Simulation summary

Calculations on an O atom (bonded to 2 In and 1 Zn; 3.92 Å from the defect) at an O vacancy holding one H (charge +1; as H on metal; the missing O was bonded to 2 In, 1 Ga and 1 Zn; nearest metals Ga at 1.8 Å, Zn at 2.0 Å, In at 2.5 Å, In at 3.1 Å and In at 3.7 Å) in amorphous InGaZnO4 of low density (5.24 g/cm³) with LAK on r²SCAN geometries (remark: such values missed their lab check; a learned potential made the glass) yield a ¹⁷O quadrupolar coupling constant C_Q of 4.67 MHz.